- AlGaAs (Al content 93.75%)/Ge interface, (110) orientation, at the in-plane lattice constant of GaAs: HSE06 + SOC (remark: this method failed a lab check: barrier for electrons) conduction band discontinuity ΔEc (positive if higher in Ge) -0.0468 eV
- cubic Al (100) on a cubic HfB12 (100) substrate: r2SCAN+rVV10 work of separation per unit area 2.74 J/m^2, shortest nearest-neighbor distance across the interface 2.11 angstrom, interfacial contact potential -0.260 eV
- trigonal Ge2As2Te5 (0001) on a tetragonal LaOCl (001) substrate: r2SCAN+rVV10 work of separation per unit area 0.218 J/m^2, shortest nearest-neighbor distance across the interface 3.55 angstrom, interface dipole 0.0166 eV
- Pm-3m LaPb3(111) on P63/mmc CaIn2P2(0001): r2SCAN+rVV10 (remark: this method failed a lab check: work of separation) work of separation per unit area 1.68 J/m^2
- R-3m Bi4Se3(0001) on Cmcm ZrSi2(001): r2SCAN+rVV10 work of separation per unit area 0.686 J/m^2, shortest nearest-neighbor distance across the interface 2.83 angstrom, interfacial contact potential -0.0506 eV
- rhombohedral MnTiO3 (0001) on a hexagonal BaAgP (0001) substrate: r2SCAN+rVV10 work of separation per unit area 1.09 J/m^2, shortest nearest-neighbor distance across the interface 2.53 angstrom, interface dipole 1.16 eV
- cubic RbH (100)/monoclinic Sb2AsS2 (20-1) stack: r2SCAN+rVV10 with HSE06 band edges valence band discontinuity ΔEv (positive if higher in RbH) -0.888 eV, conduction band discontinuity ΔEc (positive if higher in RbH) 2.41 eV
- 1L-SnS/1L-HfS2: r2SCAN+rVV10 binding energy Eb 17.1 meV/Å^2, vertical distance between the layers 3.27 angstrom, interface dipole -0.306 eV
- tetragonal Zr9S2 (001)/tetragonal Ca2ZnN2 (001) interface: r2SCAN+rVV10 with HSE06 band edges (remark: this method failed a lab check: a barrier's change between two metals on one substrate) n-type Schottky barrier 0.381 eV, p-type Schottky barrier 1.22 eV
- rhombohedral Al4C3 (0001)/cubic ThO2 (111) stack: r2SCAN+rVV10 with HSE06 band edges valence band discontinuity ΔEv (positive if higher in Al4C3) 2.74 eV, conduction band discontinuity ΔEc (positive if higher in Al4C3) -1.15 eV
- trigonal PtS2 (0001) on a rhombohedral InSe (0001) substrate: r2SCAN+rVV10 work of separation per unit area 0.241 J/m^2, shortest nearest-neighbor distance across the interface 3.44 angstrom, interface dipole 0.0616 eV
- hexagonal SrPd5 (10-10) on a tetragonal AlInAs2 (100) [zincblende (110)] substrate: r2SCAN+rVV10 (remark: this method failed a lab check: work of separation) work of separation per unit area 2.76 J/m^2
- orthorhombic AlGaN2 (010) [wurtzite (10-10)]/orthorhombic SrIn2O4 (001) stack: r2SCAN+rVV10 with HSE06 band edges valence band discontinuity ΔEv (positive if higher in AlGaN2) 0.976 eV, conduction band discontinuity ΔEc (positive if higher in AlGaN2) 1.88 eV
- orthorhombic CaZrO3 (100) on a tetragonal SnO2 (100) substrate, fit 2: r2SCAN+rVV10 work of separation per unit area 2.10 J/m^2, shortest nearest-neighbor distance across the interface 2.00 angstrom, interface dipole -1.79 eV
- cubic NaI (100) on a tetragonal ZnSnSb2 (100) substrate: r2SCAN+rVV10 work of separation per unit area 0.190 J/m^2, shortest nearest-neighbor distance across the interface 3.15 angstrom, interface dipole -0.0774 eV
- rhombohedral PdCoO2 (01-12) on a cubic AlP (110) substrate: r2SCAN+rVV10 (remark: this method failed a lab check: work of separation) work of separation per unit area 1.36 J/m^2
- tetragonal TiAl (101) on a SnSe (100) (Pnma) substrate: r2SCAN+rVV10 (remark: this method failed a lab check: work of separation) work of separation per unit area 1.77 J/m^2
- zircon-type ScVO4 (I41/amd): DFT-r2SCAN r2SCAN high-frequency relative permittivity 4.66
- Fm-3m BaF2(111) on P63/mmc MoSe2(0001): r2SCAN+rVV10 work of separation per unit area 0.270 J/m^2, shortest nearest-neighbor distance across the interface 3.02 angstrom, interface dipole -0.00356 eV
- cubic Li (110)/orthorhombic Si2N2O (110) interface: r2SCAN+rVV10 with HSE06 band edges (remark: this method failed a lab check: a barrier's change between two metals on one substrate) n-type Schottky barrier 2.49 eV, p-type Schottky barrier 4.16 eV
- I41/amd Sn(110) on P4/nmm BaZrN2(001): r2SCAN+rVV10 (remark: this method failed a lab check: work of separation) work of separation per unit area 1.11 J/m^2
- cubic GaP (100)/orthorhombic Rh2O3 (100) stack: r2SCAN+rVV10 with HSE06 band edges valence band discontinuity ΔEv (positive if higher in GaP) 0.808 eV, conduction band discontinuity ΔEc (positive if higher in GaP) 0.458 eV
- cubic Ca (100)/tetragonal CaGeN2 (001) interface: r2SCAN+rVV10 with HSE06 band edges (remark: this method failed a lab check: a barrier's change between two metals on one substrate) n-type Schottky barrier 2.07 eV, p-type Schottky barrier 1.94 eV
- a-Al2O3/Nb3Cu interface: DFT-r2SCAN (remark: a learned potential made the glass) workfunction of the detached gate metal 3.96 eV, ideal work of separation with unrelaxed surfaces 2.09 J/m^2